DFT results

Within LAK, Al2TiScO6 (R3) (remark: doubtful: it includes the strain energy of another functional's geometry) is found to have a ScAlO3–TiAlO3 mixing energy (R3c endmembers as reference) of 19.83 meV atom⁻¹.